Calculated properties

near-interface C interstitial in nitrided SiO2/4H-SiC on the polar faces, 0.6 Å into the amorphous SiO2 from interface 2, the C face, (000-1), of 4H-SiC against nitrided SiO2, bonded to 2 C at charge +2, bonded to 1 C + 3 Si at charge -2 by HISS (remark: one site in one model; one charge is only metastable; includes a wider rearrangement of the stack; its rebonding leaves an atom further out short of a bond; the defect moves or rebonds away from this site; not converged with the cell's size; its depth differs with its charge; the same calculation in HSE06 missed its lab check) => Fermi level above the 4H-SiC VBM at which charge states 0 and -1 have equal formation energy 4.37 eV
a Si vacancy near the interface of Al2O3 on 4H-SiC(0001), 0.8 Å into the 4H-SiC from interface 1, the Si face, (0001), of 4H-SiC against Al2O3, at a site bonded to 3 C + 1 O by hybrid DFT (HSE06) (remark: one site in one model; a metastable level; the defect moves or rebonds away from this site; not converged with the cell's size; this method missed its lab check) => Fermi level above the 4H-SiC VBM at which charge states -3 and -4 have equal formation energy 1.38 eV, (-3/-4) level below E_C of 4H-SiC 1.76 eV, E_t − E_v (-3/-4), a-Al2O3 2.97 eV, trap level (-3/-4) below E_C of a-Al2O3 2.46 eV